Computed values

According to SCAN+rVV10, Sr2HfSe4 in I4/mmm has a computed Eg of 0.52 eV.

According to DFT (PBEsol), Eu2CuAu3Si4 in #21 has a computed Eg of 0.00 eV.

At the DFT (r2SCAN) level, V5RhZn2 in P-4m2 shows a formation energy of -0.16 eV/atom.

According to WC, Ca2GaNbO6 in I4/m (remark: doubtful: it includes the strain energy of another functional's geometry) has a formation energy of -2.77 eV/atom.

According to DFT (PBEsol), CrPtF6 in P-1 has a Hill-averaged shear modulus GH of 26.31 GPa, an E_VRH of 65.43 GPa, a highest zone-center phonon frequency of the computed cell of 562.8 cm⁻¹, a Voigt-Reuss-Hill Poisson ratio ν_VRH of 0.243, an aggregate compressional wave velocity VP of 3.569 km s⁻¹ and a transverse wave speed cT in a polycrystalline solid of 2.078 km s⁻¹.

At the hybrid DFT (HSE06) level, Au6Sn5 in C2/c shows a DOS within ~0.4 eV of EF of 0.321 states/eV per atom.

According to PET-MAD-S 1.6 (machine-learned potential), Ba2SrAu3In9 in #42 has a formation energy of -0.61 eV/atom.

According to hybrid DFT (HSE06), MgCdSe2 in #38 (-0.5% biaxial strain in the (100) plane) has a mean atomic volume of 29.0 Å³/atom.

According to SOGGA, MgSn4S5 in #87 (remark: doubtful: the cell is unstable against strain in DFT) has a Hill-averaged shear modulus GH of 20.71 GPa, an E_VRH of 55.45 GPa, a C11 of 124.2 GPa, a C12 of 29.51 GPa, a C13 of 16.60 GPa and a C33 of 141.9 GPa.

At the MS1 level, Mg8SSe7 in P3m1 (remark: doubtful: it includes the strain energy of another functional's geometry) shows a formation energy of -1.39 eV/atom.

According to hybrid DFT (HSE06), HfCuSiAs in #129 has a DOS within ~0.2 eV of EF of 0.102 states/eV per atom.

At the SevenNet-l3i5+D3(BJ) (machine-learned potential) level, AgCdInSe3 in #8 (Cm order with 57% unlike pairs) shows a mean atomic volume of 28.1 Å³/atom.